We ran DFT-r2SCAN on MnFeCoGe2 (Pmma) and found that its atomic volume is 14 Å^3/atom.
When Zr2Fe3Si (P6_3/mmc) is calculated with DFT-r2SCAN, the magnetic moment is 0.7 μ_B/atom.